First-principles data

## Zn2Cd3STe4 (space group R3m)
PBEsol results
formation energy: -0.42 eV per atom